DFT results

Task: estimate the GGA-PBEsol result for a (111)-oriented surface of L12 FeNi3 (8.1 Å thin film).
Answer: workfunction 5.18 eV

Experiment gives C (graphene) a work function of 4.5 eV (monolayer, undoped).
Task: estimate the HSEsol result for a two-dimensional (2D) nanosheet of rhombohedral C (R-3m, No. 166) (5L) (remark: doubtful).
Answer: workfunction 4.42 eV

Q: What does GGA-PBE give for a (11-20)-oriented surface of trigonal AlCoCu (P3m1, No. 156) (6.7 Å thin film)?
A: The workfunction is 4.35 eV.

Task: estimate the RPBE result for the (001) surface of W2MoSiGe5 (C2) (20.2 Å film).
Answer: workfunction 4.21 eV